Relaxed structures from a DFT study of Si substituting for Cu at the coincidence interface of Al-terminated θ-CuAl2(001) with N-terminated WC-type TaN(0001)

They can include metastable forms and reference structures, such as a clean host or a free molecule. Learned potentials proposed many of the starting structures, and made any amorphous part.

A slab (Al70Cu35N60Ta45), relaxed in r2SCAN with the first 48 atoms held:
210
Lattice="6.0007 6.0007 0 -12.0015 6.0007 0 0 0 35.67" pbc="T T F"
Ta 0.441 1.294 13.439
Ta 2.414 3.296 13.401
Ta -6.003 5.741 13.444
Ta -8.792 6.501 13.379
Ta -3.972 7.672 13.428
Ta -4.737 10.483 13.443
Ta -2.379 2.1 13.466
Ta -5.167 2.895 13.484
Ta -0.363 4.107 13.478
Ta -3.17 4.881 13.535
Ta 4.445 5.267 13.467
Ta 1.62 6.073 13.479
Ta -1.151 6.881 13.515
Ta -6.811 8.509 13.485
Ta -2.006 9.705 13.464
N 0.851 2.896 14.829
N -1.916 3.66 14.823
N -4.884 4.519 14.79
N -7.643 5.353 14.808
N 0.045 5.705 14.819
N -10.351 6.089 14.806
N -2.757 6.54 14.824
N -5.588 7.357 14.766
N 2.057 7.645 14.844
N -8.462 8.091 14.787
N -3.585 9.213 14.848
N -1.157 0.886 14.882
N 2.834 4.846 14.869
N -6.291 10.122 14.871
N -0.752 8.518 15.038
Al -6.489 4.3 15.822
Al -5.239 8.851 15.843
Al -0.708 2.571 15.868
Al 3.184 6.413 15.864
Al -8.789 6.513 15.942
Al -2.411 8.03 15.896
Al -5.866 11.696 15.854
Al 2.431 3.262 15.98
Cu -4.394 6.072 15.993
Al 0.871 7.958 16.275
Cu -2.256 4.601 16.615
Al 0.235 5.35 16.665
Al -6.303 6.619 17.544
Al -4.516 4.263 17.617
Cu -1.063 0.654 17.703
Cu -2.762 2.56 17.84
Cu -3.429 9.233 17.809
Cu -8.434 8.206 17.868
N -1.25 0.968 6.515
N 0.751 2.969 6.51
N -2.046 3.766 6.535
N -4.841 4.563 6.535
N 2.753 4.971 6.513
N -7.643 5.363 6.508
N -0.045 5.766 6.534
N -10.449 6.167 6.499
N -2.842 6.563 6.536
N -5.645 7.365 6.513
N 1.955 7.767 6.533
N -8.447 8.169 6.498
N -0.841 8.562 6.533
N -3.644 9.365 6.512
N -6.45 10.17 6.506
Ta 0.403 1.316 7.564
Ta -2.394 2.114 7.592
Ta -5.192 2.912 7.6
Ta 2.405 3.318 7.561
Ta -0.393 4.114 7.589
Ta -3.191 4.912 7.605
Ta 4.405 5.317 7.573
Ta -5.994 5.714 7.578
Ta 1.607 6.115 7.591
Ta -8.796 6.516 7.553
Ta -1.191 6.912 7.603
Ta -3.994 7.715 7.579
Ta -6.795 8.516 7.566
Ta -1.992 9.714 7.578
Ta -4.796 10.516 7.564
N -1.177 0.893 9.141
N 0.822 2.896 9.135
N 2.827 4.899 9.139
N -7.568 5.285 9.136
N -10.377 6.09 9.124
N -5.571 7.291 9.14
N -8.372 8.095 9.124
N -3.567 9.287 9.14
N -6.373 10.092 9.134
N -1.975 3.694 9.162
N -4.768 4.488 9.163
N 0.027 5.695 9.161
N -2.766 6.486 9.165
N 2.027 7.694 9.161
N -0.768 8.487 9.162
Ta 0.423 1.292 10.541
Ta 2.426 3.295 10.534
Ta -8.775 6.49 10.525
Ta -6.774 8.494 10.546
Ta -4.773 10.489 10.542
Ta -2.374 2.093 10.57
Ta -5.172 2.892 10.581
Ta -0.375 4.093 10.568
Ta -3.172 4.889 10.588
Ta 4.429 5.293 10.554
Ta -5.972 5.692 10.555
Ta 1.628 6.094 10.569
Ta -1.17 6.891 10.585
Ta -3.97 7.686 10.554
Ta -1.968 9.687 10.557
N -1.175 0.89 11.993
N 0.82 2.891 11.977
N -1.98 3.698 12.025
N -4.779 4.498 12.026
N 2.835 4.899 11.992
N -7.58 5.293 11.98
N 0.025 5.701 12.018
N -10.387 6.095 11.968
N -2.764 6.479 12.026
N -5.59 7.309 11.982
N 2.022 7.7 12.018
N -8.379 8.103 11.964
N -0.774 8.499 12.023
N -3.571 9.291 11.986
N -6.373 10.095 11.997
Cu -10.684 7.28 17.72
Cu 2.17 6.398 18.099
Cu -0.381 3.382 18.173
Cu -6.937 3.875 18.206
Cu -3.781 6.675 18.226
Cu -6.082 9.116 18.182
Al -8.798 5.527 18.512
Al 3.861 4.61 18.909
Al -2.324 4.732 19.212
Al -1.681 7.645 19.193
Al -5.504 11.433 19.34
Al 0.3 5.636 19.528
Al 1.739 2.92 19.627
Al -4.383 2.524 19.723
Al -1.5 1.473 19.814
Al -5.576 5.439 19.809
Al -7.321 7.441 19.902
Al -4.405 8.561 19.893
Cu -6.517 3.343 20.646
Cu -0.525 3.557 20.642
Cu 2.424 6.342 20.63
Cu -9.586 6.597 20.577
Cu -3.492 6.395 20.684
Cu -6.498 9.544 20.714
Al -7.608 5.43 21.823
Al 4.496 5.498 21.823
Al -2.579 8.518 21.839
Al 0.431 1.454 21.876
Al -2.65 2.544 21.94
Al -1.526 5.492 21.902
Al 0.404 7.371 21.939
Al -4.476 10.475 21.904
Al -4.482 4.362 22.007
Al 1.488 4.418 21.986
Al -5.634 7.369 22.03
Al -8.612 8.523 22.035
Cu -6.556 3.456 23.083
Cu -0.556 3.49 23.05
Cu -3.565 6.437 23.104
Cu 2.406 6.435 23.148
Cu -9.583 6.44 23.172
Cu -6.507 9.458 23.219
Al -1.585 7.441 24.036
Al -1.591 1.529 24.078
Al 3.409 4.373 24.114
Al -5.718 11.613 24.101
Al -8.607 4.376 24.185
Al -4.538 2.448 24.338
Al -5.588 5.476 24.252
Al 0.35 5.482 24.271
Al -7.566 7.359 24.309
Al -4.503 8.433 24.283
Al 1.492 2.453 24.358
Al -2.553 4.465 24.381
Cu -0.522 3.43 25.495
Cu -0.634 9.209 25.572
Cu -3.473 6.525 25.699
Al 2.647 6.305 25.823
Al -6.525 9.647 25.902
Al -10.002 5.96 26.151
Cu -5.809 7.247 26.213
Cu -2.72 2.624 26.281
Al -0.634 0.947 26.378
Al -1.053 6.627 26.369
Cu 3.037 4.034 26.518
Al -4.557 4.373 26.476
Al -7.343 5.356 26.52
Al -3.006 9.018 26.504
Cu -8.262 7.687 26.714
Cu 0.762 5.077 26.831
Cu 1.291 2.385 26.87
Cu 1.078 7.792 27.074
Al -0.992 3.662 27.928
Cu -4.29 7.842 28.214
Al -0.644 9.209 28.204
Al 4.733 4.942 28.25
Al -2.867 5.882 28.265
Al -4.631 10.281 28.294
Al -2.227 1.393 28.644
Al -6.617 8.297 28.552
Al -5.607 5.76 28.733
Al 0.637 0.911 28.755
Al -8.511 6.098 28.848
Al 2.785 2.788 28.872
Al -3.868 3.44 28.862
Al 2.111 5.297 28.883
Al -0.3 6.385 28.913

A slab (Al70Cu34N60SiTa45), relaxed in r2SCAN with the first 48 atoms held:
210
Lattice="6.0007 6.0007 0 -12.0015 6.0007 0 0 0 35.67" pbc="T T F"
Ta 0.441 1.294 13.439
Ta 2.414 3.296 13.401
Ta -6.003 5.741 13.444
Ta -8.792 6.501 13.379
Ta -3.972 7.672 13.428
Ta -4.737 10.483 13.443
Ta -2.379 2.1 13.466
Ta -5.167 2.895 13.484
Ta -0.363 4.107 13.478
Ta -3.17 4.881 13.535
Ta 4.445 5.267 13.467
Ta 1.62 6.073 13.479
Ta -1.151 6.881 13.515
Ta -6.811 8.509 13.485
Ta -2.006 9.705 13.464
N 0.851 2.896 14.829
N -1.916 3.66 14.823
N -4.884 4.519 14.79
N -7.643 5.353 14.808
N 0.045 5.705 14.819
N -10.351 6.089 14.806
N -2.757 6.54 14.824
N -5.588 7.357 14.766
N 2.057 7.645 14.844
N -8.462 8.091 14.787
N -3.585 9.213 14.848
N -1.157 0.886 14.882
N 2.834 4.846 14.869
N -6.291 10.122 14.871
N -0.752 8.518 15.038
Al -6.489 4.3 15.822
Al -5.239 8.851 15.843
Al -0.708 2.571 15.868
Al 3.184 6.413 15.864
Al -8.789 6.513 15.942
Al -2.411 8.03 15.896
Al -5.866 11.696 15.854
Al 2.431 3.262 15.98
Cu -4.394 6.072 15.993
Al 0.871 7.958 16.275
Cu -2.256 4.601 16.615
Al 0.235 5.35 16.665
Al -6.303 6.619 17.544
Al -4.516 4.263 17.617
Cu -1.063 0.654 17.703
Cu -2.762 2.56 17.84
Cu -3.429 9.233 17.809
Cu -8.434 8.206 17.868
N -1.25 0.968 6.515
N 0.751 2.969 6.51
N -2.046 3.766 6.535
N -4.841 4.563 6.535
N 2.753 4.971 6.513
N -7.643 5.362 6.508
N -0.045 5.766 6.534
N -10.449 6.167 6.499
N -2.842 6.563 6.536
N -5.645 7.365 6.512
N 1.955 7.767 6.533
N -8.447 8.169 6.498
N -0.841 8.562 6.533
N -3.644 9.365 6.512
N -6.45 10.17 6.506
Ta 0.403 1.316 7.564
Ta -2.394 2.114 7.592
Ta -5.192 2.912 7.6
Ta 2.405 3.318 7.561
Ta -0.393 4.114 7.589
Ta -3.191 4.912 7.605
Ta 4.405 5.317 7.573
Ta -5.994 5.714 7.578
Ta 1.607 6.115 7.591
Ta -8.796 6.516 7.553
Ta -1.191 6.912 7.603
Ta -3.994 7.715 7.579
Ta -6.795 8.516 7.566
Ta -1.992 9.714 7.578
Ta -4.796 10.516 7.564
N -1.177 0.893 9.141
N 0.822 2.896 9.135
N 2.827 4.899 9.139
N -7.568 5.285 9.136
N -10.377 6.09 9.124
N -5.571 7.291 9.14
N -8.372 8.095 9.124
N -3.567 9.287 9.14
N -6.373 10.092 9.134
N -1.975 3.694 9.162
N -4.768 4.488 9.163
N 0.027 5.695 9.161
N -2.765 6.486 9.165
N 2.027 7.694 9.161
N -0.768 8.487 9.162
Ta 0.423 1.292 10.541
Ta 2.426 3.295 10.534
Ta -8.775 6.49 10.524
Ta -6.774 8.494 10.546
Ta -4.773 10.489 10.542
Ta -2.374 2.093 10.57
Ta -5.172 2.892 10.581
Ta -0.375 4.093 10.568
Ta -3.172 4.889 10.588
Ta 4.429 5.293 10.554
Ta -5.972 5.692 10.555
Ta 1.628 6.094 10.569
Ta -1.17 6.891 10.585
Ta -3.97 7.686 10.554
Ta -1.968 9.687 10.557
N -1.175 0.89 11.993
N 0.82 2.891 11.978
N -1.98 3.698 12.025
N -4.779 4.498 12.026
N 2.835 4.899 11.992
N -7.58 5.293 11.98
N 0.025 5.701 12.018
N -10.387 6.095 11.968
N -2.763 6.479 12.026
N -5.591 7.309 11.982
N 2.022 7.699 12.018
N -8.379 8.103 11.964
N -0.774 8.499 12.023
N -3.571 9.291 11.986
N -6.373 10.095 11.997
Cu -10.686 7.277 17.713
Cu 2.174 6.395 18.096
Cu -0.37 3.379 18.163
Cu -6.944 3.878 18.207
Cu -3.796 6.686 18.229
Cu -6.066 9.106 18.203
Al -8.809 5.53 18.52
Al 3.873 4.604 18.917
Al -2.316 4.74 19.2
Al -1.678 7.637 19.17
Al -5.51 11.444 19.367
Al 0.306 5.638 19.523
Al 1.748 2.907 19.637
Al -4.393 2.511 19.714
Al -1.499 1.468 19.808
Al -5.594 5.436 19.805
Al -7.333 7.444 19.91
Al -4.361 8.597 19.924
Cu -0.52 3.558 20.62
Cu 2.432 6.326 20.622
Cu -9.582 6.585 20.605
Cu -6.529 3.325 20.653
Cu -3.499 6.391 20.671
Cu -6.483 9.535 20.739
Al 0.422 1.437 21.849
Al -7.619 5.41 21.822
Al 4.488 5.485 21.834
Al -2.662 2.531 21.919
Al -1.506 5.516 21.882
Al -2.549 8.463 21.905
Al -4.457 10.463 21.93
Al -4.515 4.348 21.981
Al 1.489 4.436 21.996
Al -5.648 7.362 22.024
Al 0.413 7.377 21.963
Al -8.611 8.529 22.064
Cu -0.573 3.493 23.016
Cu -6.575 3.436 23.096
Cu -3.555 6.435 23.061
Cu -9.577 6.434 23.203
Cu 2.424 6.457 23.155
Cu -6.511 9.468 23.247
Al -1.588 1.553 24.083
Al -5.739 11.63 24.09
Al 1.453 2.508 24.249
Al -8.605 4.364 24.235
Al -2.648 4.354 24.199
Al 3.404 4.406 24.179
Al -5.622 5.476 24.228
Al 0.363 5.516 24.266
Al -7.534 7.39 24.337
Al -1.558 7.41 24.262
Al -4.514 8.429 24.275
Al -4.604 2.43 24.403
Cu -0.515 3.449 25.471
Cu -3.531 6.457 25.509
Cu -6.652 3.341 25.569
Al -9.869 6.25 25.925
Al 2.68 6.452 25.867
Al -6.45 9.672 25.938
Al -0.583 0.992 26.386
Cu -2.701 2.824 26.415
Al -1.559 5.472 26.426
Cu -5.673 7.242 26.367
Al -2.968 8.742 26.445
Al -4.642 4.488 26.527
Al -7.382 5.452 26.518
Cu 3.177 4.232 26.618
Cu -8.132 7.869 26.721
Cu 1.407 2.501 26.767
Cu 0.82 5.157 26.759
Cu 1.024 7.872 27.051
Al -4.604 10.481 27.997
Al -0.533 3.488 28.072
Al -3.318 6.444 28.203
Al -0.664 9.213 28.212
Al 4.798 5.088 28.349
Al -6.412 8.402 28.549
Al 0.681 1.062 28.74
Al -2.322 1.614 28.684
Al -0.445 6.381 28.66
Al 2.877 2.97 28.834
Al 2.09 5.477 28.846
Al -5.905 5.761 28.831
Al -8.624 6.324 28.771
Al -3.915 3.742 28.94
Si -3.018 8.811 28.95

A slab (Al70Cu34N60SiTa45), relaxed in r2SCAN with the first 48 atoms held:
210
Lattice="6.0007 6.0007 0 -12.0015 6.0007 0 0 0 35.67" pbc="T T F"
Ta 0.441 1.294 13.439
Ta 2.414 3.296 13.401
Ta -6.003 5.741 13.444
Ta -8.792 6.501 13.379
Ta -3.972 7.672 13.428
Ta -4.737 10.483 13.443
Ta -2.379 2.1 13.466
Ta -5.167 2.895 13.484
Ta -0.363 4.107 13.478
Ta -3.17 4.881 13.535
Ta 4.445 5.267 13.467
Ta 1.62 6.073 13.479
Ta -1.151 6.881 13.515
Ta -6.811 8.509 13.485
Ta -2.006 9.705 13.464
N 0.851 2.896 14.829
N -1.916 3.66 14.823
N -4.884 4.519 14.79
N -7.643 5.353 14.808
N 0.045 5.705 14.819
N -10.351 6.089 14.806
N -2.757 6.54 14.824
N -5.588 7.357 14.766
N 2.057 7.645 14.844
N -8.462 8.091 14.787
N -3.585 9.213 14.848
N -1.157 0.886 14.882
N 2.834 4.846 14.869
N -6.291 10.122 14.871
N -0.752 8.518 15.038
Al -6.489 4.3 15.822
Al -5.239 8.851 15.843
Al -0.708 2.571 15.868
Al 3.184 6.413 15.864
Al -8.789 6.513 15.942
Al -2.411 8.03 15.896
Al -5.866 11.696 15.854
Al 2.431 3.262 15.98
Cu -4.394 6.072 15.993
Al 0.871 7.958 16.275
Cu -2.256 4.601 16.615
Al 0.235 5.35 16.665
Al -6.303 6.619 17.544
Al -4.516 4.263 17.617
Cu -1.063 0.654 17.703
Cu -2.762 2.56 17.84
Cu -3.429 9.233 17.809
Cu -8.434 8.206 17.868
N -1.25 0.968 6.515
N 0.751 2.969 6.51
N -2.046 3.766 6.535
N -4.841 4.563 6.535
N 2.753 4.971 6.513
N -7.643 5.363 6.508
N -0.045 5.766 6.534
N -10.449 6.167 6.499
N -2.842 6.563 6.536
N -5.645 7.365 6.512
N 1.955 7.767 6.533
N -8.447 8.169 6.498
N -0.841 8.562 6.533
N -3.644 9.365 6.512
N -6.45 10.17 6.506
Ta 0.403 1.316 7.564
Ta -2.394 2.114 7.592
Ta -5.192 2.912 7.6
Ta 2.405 3.317 7.561
Ta -0.393 4.114 7.589
Ta -3.191 4.912 7.605
Ta 4.405 5.317 7.573
Ta -5.994 5.714 7.578
Ta 1.607 6.115 7.591
Ta -8.796 6.516 7.553
Ta -1.191 6.912 7.602
Ta -3.994 7.715 7.578
Ta -6.795 8.516 7.566
Ta -1.993 9.714 7.578
Ta -4.796 10.516 7.564
N -1.177 0.893 9.141
N 0.822 2.896 9.135
N 2.827 4.899 9.139
N -7.568 5.285 9.136
N -10.377 6.09 9.124
N -5.571 7.291 9.14
N -8.372 8.095 9.124
N -3.567 9.287 9.14
N -6.373 10.092 9.134
N -1.975 3.694 9.162
N -4.768 4.488 9.163
N 0.027 5.695 9.161
N -2.766 6.486 9.165
N 2.027 7.694 9.161
N -0.768 8.487 9.162
Ta 0.423 1.292 10.541
Ta 2.426 3.295 10.535
Ta -8.775 6.49 10.525
Ta -6.774 8.494 10.546
Ta -4.773 10.489 10.542
Ta -2.374 2.093 10.57
Ta -5.172 2.892 10.581
Ta -0.375 4.094 10.568
Ta -3.172 4.889 10.588
Ta 4.429 5.293 10.554
Ta -5.972 5.692 10.555
Ta 1.628 6.094 10.569
Ta -1.17 6.891 10.585
Ta -3.97 7.686 10.554
Ta -1.968 9.687 10.557
N -1.175 0.89 11.993
N 0.82 2.891 11.978
N -1.98 3.698 12.025
N -4.778 4.498 12.026
N 2.835 4.899 11.992
N -7.58 5.293 11.98
N 0.025 5.7 12.019
N -10.387 6.095 11.968
N -2.763 6.479 12.026
N -5.59 7.309 11.982
N 2.022 7.699 12.018
N -8.379 8.103 11.964
N -0.774 8.499 12.023
N -3.571 9.29 11.986
N -6.374 10.096 11.997
Cu -10.679 7.289 17.743
Cu 2.15 6.403 18.093
Cu -0.396 3.394 18.171
Cu -6.925 3.852 18.215
Cu -3.785 6.68 18.241
Cu -6.069 9.096 18.183
Al -8.774 5.52 18.496
Al 3.871 4.627 18.907
Al -2.338 4.739 19.223
Al -1.689 7.649 19.225
Al -5.492 11.409 19.283
Al 0.281 5.644 19.543
Al 1.71 2.998 19.602
Al -1.524 1.489 19.812
Al -4.354 2.546 19.76
Al -5.558 5.42 19.812
Al -7.286 7.435 19.887
Al -4.382 8.579 19.919
Cu -9.602 6.647 20.498
Cu 2.42 6.331 20.616
Cu -6.511 3.335 20.675
Cu -0.563 3.568 20.665
Cu -3.491 6.396 20.715
Cu -6.503 9.557 20.687
Al -7.625 5.414 21.743
Al 0.402 1.468 21.836
Al 4.507 5.52 21.832
Al -1.499 5.513 21.946
Al -2.581 8.521 21.914
Al -4.504 10.487 21.894
Al -2.619 2.494 22.031
Al -4.489 4.351 22.027
Al 1.432 4.464 21.984
Al -5.666 7.347 22.029
Al 0.404 7.392 21.973
Al -8.616 8.598 21.953
Cu -9.562 6.504 23.004
Cu -6.603 3.496 23.117
Cu -0.572 3.474 23.137
Cu -3.56 6.457 23.105
Cu 2.422 6.472 23.152
Cu -6.555 9.474 23.184
Al 3.372 4.414 24.077
Al 1.486 2.465 24.179
Al -8.667 4.55 24.18
Al -1.575 7.464 24.211
Al -4.567 8.482 24.223
Al -5.588 11.591 24.162
Al -1.461 1.446 24.264
Al -4.628 2.51 24.317
Al -2.599 4.434 24.28
Al -5.608 5.491 24.324
Al 0.354 5.463 24.284
Al -7.598 7.377 24.29
Cu -6.684 3.455 25.592
Cu -3.541 6.466 25.566
Cu -0.374 3.356 25.729
Al 2.539 6.382 25.743
Al -6.719 9.679 25.879
Cu -2.88 2.767 26.078
Cu 2.392 3.94 26.297
Cu -5.781 7.275 26.27
Al -3.11 9.075 26.33
Al -7.637 5.484 26.634
Si 1.345 1.81 26.668
Cu -1.427 7.266 26.67
Al -4.664 11.32 26.657
Al -4.739 4.531 26.824
Cu 0.425 5.526 26.774
Cu -8.209 7.868 26.75
Al -2 4.873 27.08
Cu 0.923 7.968 27.075
Al -1.225 1.479 27.418
Al -3.679 7.149 28.044
Al -0.943 9.268 28.269
Al 0.339 3.651 28.412
Al 2.365 5.936 28.428
Al -6.212 8.469 28.456
Al -6.845 11.071 28.511
Al -3.299 2.761 28.666
Al 3.006 3.195 28.75
Al -3.674 10.058 28.803
Al -0.619 6.436 28.936
Al -5.755 5.744 29.044
Al -8.307 6.559 29.043
Al -11.002 6.951 29.093
Al -3.011 5.155 29.643

A slab (Al70Cu34N60SiTa45), relaxed in r2SCAN with the first 48 atoms held:
210
Lattice="6.0007 6.0007 0 -12.0015 6.0007 0 0 0 35.67" pbc="T T F"
Ta 0.441 1.294 13.439
Ta 2.414 3.296 13.401
Ta -6.003 5.741 13.444
Ta -8.792 6.501 13.379
Ta -3.972 7.672 13.428
Ta -4.737 10.483 13.443
Ta -2.379 2.1 13.466
Ta -5.167 2.895 13.484
Ta -0.363 4.107 13.478
Ta -3.17 4.881 13.535
Ta 4.445 5.267 13.467
Ta 1.62 6.073 13.479
Ta -1.151 6.881 13.515
Ta -6.811 8.509 13.485
Ta -2.006 9.705 13.464
N 0.851 2.896 14.829
N -1.916 3.66 14.823
N -4.884 4.519 14.79
N -7.643 5.353 14.808
N 0.045 5.705 14.819
N -10.351 6.089 14.806
N -2.757 6.54 14.824
N -5.588 7.357 14.766
N 2.057 7.645 14.844
N -8.462 8.091 14.787
N -3.585 9.213 14.848
N -1.157 0.886 14.882
N 2.834 4.846 14.869
N -6.291 10.122 14.871
N -0.752 8.518 15.038
Al -6.489 4.3 15.822
Al -5.239 8.851 15.843
Al -0.708 2.571 15.868
Al 3.184 6.413 15.864
Al -8.789 6.513 15.942
Al -2.411 8.03 15.896
Al -5.866 11.696 15.854
Al 2.431 3.262 15.98
Cu -4.394 6.072 15.993
Al 0.871 7.958 16.275
Cu -2.256 4.601 16.615
Al 0.235 5.35 16.665
Al -6.303 6.619 17.544
Al -4.516 4.263 17.617
Cu -1.063 0.654 17.703
Cu -2.762 2.56 17.84
Cu -3.429 9.233 17.809
Cu -8.434 8.206 17.868
N -1.25 0.968 6.515
N 0.751 2.969 6.51
N -2.046 3.766 6.535
N -4.841 4.563 6.535
N 2.753 4.971 6.513
N -7.643 5.362 6.508
N -0.045 5.766 6.534
N -10.449 6.167 6.499
N -2.842 6.563 6.536
N -5.645 7.365 6.512
N 1.956 7.767 6.533
N -8.447 8.169 6.498
N -0.841 8.562 6.533
N -3.644 9.365 6.512
N -6.45 10.17 6.506
Ta 0.403 1.315 7.564
Ta -2.394 2.114 7.592
Ta -5.192 2.912 7.6
Ta 2.405 3.318 7.561
Ta -0.393 4.114 7.589
Ta -3.191 4.912 7.605
Ta 4.405 5.317 7.573
Ta -5.994 5.714 7.578
Ta 1.607 6.115 7.59
Ta -8.796 6.516 7.553
Ta -1.191 6.912 7.602
Ta -3.994 7.715 7.578
Ta -6.795 8.516 7.566
Ta -1.993 9.714 7.578
Ta -4.796 10.516 7.564
N -1.177 0.893 9.141
N 0.822 2.896 9.135
N 2.827 4.899 9.139
N -7.568 5.285 9.136
N -10.377 6.09 9.124
N -5.571 7.291 9.14
N -8.372 8.095 9.124
N -3.567 9.287 9.14
N -6.373 10.092 9.134
N -1.975 3.694 9.162
N -4.768 4.488 9.163
N 0.027 5.695 9.161
N -2.766 6.486 9.165
N 2.027 7.694 9.161
N -0.768 8.487 9.161
Ta 0.423 1.292 10.541
Ta 2.426 3.294 10.534
Ta -8.775 6.49 10.524
Ta -6.774 8.494 10.546
Ta -4.773 10.489 10.542
Ta -2.374 2.093 10.57
Ta -5.172 2.892 10.581
Ta -0.375 4.094 10.568
Ta -3.172 4.889 10.588
Ta 4.429 5.293 10.554
Ta -5.971 5.692 10.555
Ta 1.628 6.094 10.569
Ta -1.17 6.891 10.585
Ta -3.97 7.686 10.554
Ta -1.968 9.687 10.557
N -1.175 0.89 11.993
N 0.82 2.891 11.978
N -1.98 3.698 12.025
N -4.779 4.498 12.026
N 2.835 4.899 11.992
N -7.58 5.293 11.98
N 0.025 5.701 12.019
N -10.387 6.095 11.968
N -2.763 6.479 12.026
N -5.59 7.309 11.982
N 2.022 7.7 12.018
N -8.379 8.103 11.964
N -0.774 8.499 12.023
N -3.571 9.29 11.986
N -6.374 10.096 11.997
Cu -10.681 7.293 17.725
Cu 2.155 6.401 18.092
Cu -0.394 3.394 18.161
Cu -6.927 3.855 18.216
Cu -3.787 6.681 18.243
Cu -6.066 9.099 18.188
Al -8.775 5.523 18.503
Al 3.878 4.62 18.902
Al -2.346 4.731 19.225
Al -1.69 7.651 19.222
Al -5.485 11.418 19.293
Al 0.279 5.645 19.533
Al 1.72 2.982 19.605
Al -4.401 2.516 19.722
Al -1.526 1.468 19.811
Al -5.567 5.431 19.808
Al -7.292 7.449 19.9
Al -4.378 8.583 19.923
Cu -9.592 6.641 20.519
Cu -0.556 3.567 20.633
Cu 2.415 6.317 20.619
Cu -6.521 3.348 20.679
Cu -3.499 6.402 20.719
Cu -6.492 9.567 20.697
Al 0.402 1.449 21.808
Al -7.622 5.435 21.774
Al -1.51 5.516 21.922
Al 4.481 5.494 21.867
Al -2.565 8.513 21.911
Al -4.479 10.491 21.898
Al -2.668 2.517 21.952
Al -4.503 4.373 22.017
Al 1.461 4.435 21.993
Al -5.651 7.362 22.042
Al 0.4 7.394 21.973
Al -8.597 8.593 22.002
Cu -6.587 3.502 23.124
Cu -0.585 3.479 23.063
Cu 2.406 6.433 23.142
Cu -9.569 6.496 23.066
Cu -3.551 6.458 23.12
Cu -6.505 9.487 23.197
Al -1.546 1.489 24.111
Al 1.449 2.478 24.151
Al 3.466 4.368 24.241
Al -8.616 4.532 24.196
Al 0.268 5.5 24.235
Al -1.595 7.51 24.248
Al -4.514 8.489 24.239
Al -5.647 11.615 24.156
Al -4.583 2.54 24.291
Al -2.593 4.424 24.278
Al -7.559 7.436 24.312
Al -5.577 5.499 24.352
Cu -6.613 3.444 25.605
Cu -0.457 3.415 25.607
Cu -3.525 6.479 25.59
Al 2.387 6.378 25.678
Cu -2.783 2.657 26.081
Al -6.297 9.774 26.104
Al -10.107 5.901 26.342
Cu -5.738 7.343 26.299
Al -3.119 9.145 26.402
Al -0.989 0.636 26.532
Al -7.419 5.546 26.583
Si 1.441 2.479 26.685
Cu 3.339 4.421 26.74
Cu -1.427 7.341 26.726
Cu -8.242 7.929 26.732
Cu 0.394 5.485 26.766
Al -4.647 4.478 26.858
Al -2.01 4.917 26.977
Cu 1.02 7.941 27.121
Al -3.735 7.109 28.075
Al -0.865 9.282 28.235
Al 2.172 5.928 28.51
Al -4.428 10.146 28.495
Al -2.605 2.433 28.566
Al 0.003 3.679 28.552
Al -6.486 8.233 28.609
Al 0.616 0.972 28.737
Al 4.884 4.938 28.699
Al 2.778 3.054 28.918
Al -8.664 6.3 28.874
Al -0.731 6.413 28.951
Al -5.871 5.646 29.081
Al -3.143 4.892 29.499
